formula; case; theory; remark; isotropic part of the ⁷⁵As hyperfine interaction [MHz]; ⁷⁵As dipolar hyperfine coupling A_dip (A∥ = A_iso + 2A_dip) [MHz]
ZB gallium arsenide; Be_Ga–O_As complex, charge -1, spin 1/2, about Cs symmetry, nucleus: As with 4 Ga at 2.44 to 2.46 Å, 2.46 Å from the atom with the most spin; HSE06; "this charge is never the stable one; the isotropic part lacks core polarization; in a test radical the isotropic part was over 25% off the all-electron value"; 103; 18.4